Q: What does PBEsol give for the (10$\bar{1}$1) facet of CdO$_{3}$Pb (R$\bar{3}$) (d$_{slab}$ = 9.3 Å)?
A: The electron affinity is 6.1 eV.

Q: What does PBEsol give for the (0001) surface of hexagonal LaBr3 (P63/m) (11.1 Å film)?
A: The electron affinity is 3.4 eV.